Computed values

L12 titanium trialuminide (Pm-3m, no. 221), under biaxial strain of -1.5% in the (001) plane
functional: WC
electronic DOS in a window of about ±0.2 eV centered on the Fermi energy: 0.581 states/eV per atom
Fermi-surface average of vF: 5.214 10⁵ m/s
E_strained − E_unstrained: 5.105 meV/atom
average in-plane normal stress (+ tensile, − compressive): -3.611 GPa

orthorhombic Ta2SnSe4 (tantalum tin selenide) (Imm2, no. 44), under biaxial strain of +3.6% in the (100) plane
functional: LDA
electronic DOS in a window of about ±0.2 eV centered on the Fermi energy: 0.397 states/eV per atom

orthorhombic Fe-Co-Pd compound FeCo3Pd3 (Imm2, no. 44), at p = 4 GPa
functional: r2SCAN
remark: doubtful: it relaxed to a cell whose proportions differ from the given one's by over 8%
electronic DOS in a window of about ±0.2 eV centered on the Fermi energy: 0.697 states/eV per atom
spin polarization P close to the Fermi level: -64.78 %
max. atomic spin moment ms: 3.158 μB

orthorhombic As1 Lu4 Te3 (Cmmm, no. 65), at p = 0.5 GPa
functional: PBEsol
electronic DOS in a window of about ±0.2 eV centered on the Fermi energy: 0.387 states/eV per atom